First-principles data

## single Sr atom on freestanding 1H-WS₂ monolayer with two adjacent S column vacancies (four S atoms missing), relaxed adsorption geometry
r2SCAN+rVV10 results
QTAIM charge of Sr: 1.52 e
local magnetic moment on the Sr atom from Hirshfeld partitioning: 0.00 μ_B
total spin magnetic moment: 0.0 μ_B
shortest Sr-S distance: 3.03 Å
shortest Sr-W distance: 3.25 Å